Calculated properties

AsGa, vanadium dopant on a Ga site, charge -1, spin 3/2, about C3v symmetry, nucleus: As with 3 Ga at 2.42 to 2.44 Å and 1 V at 2.51 Å, 2.51 Å from the atom with the most spin, mean of 3 alike
functional: HSE06
quadrupole coupling eQVzz/h of ⁷⁵As: -106 MHz
field-gradient asymmetry η: 0.00
net spin on the atom (in its Voronoi cell): -0.006 electrons
net s spin on the atom (in its PAW sphere): -0.007 electrons
net p spin on the atom (in its PAW sphere): -0.033 electrons
net d spin on the atom (in its PAW sphere): 0.009 electrons